{"formula": "orthorhombic Ca2Ge", "xc": "the study of doping limits (r²SCAN+rVV10, against HSE06's band edges)", "E_CBM − E_pin for n-type doping [eV]": -0.608, "E_F − E_V at the p-type doping limit [eV]": -0.72}